## BPSG with an atomic ratio B:P:Si = 3:2:14 (modeled as Si₂₈B₆P₄O₇₅), reaction B-O + HF → B-F + H-O of one molecule with one B-O bond, one typical 1.35 Å bond, attacked B coordination: 3 O, leaving O coordination: 1 B + 1 Si, angle at leaving O: 142°, molecule adjacent, before reaction
r2SCAN+rVV10 results
remark: the glass is a bond-switching model
distance of the departing oxygen atom from the attacked boron atom: 1.36 Å
d(B–F) between the attacked atom and the F from the molecule: 4.22 Å
distance between the F of the molecule and the transferred H: 0.95 Å
r(leaving O···transferred H): 2.78 Å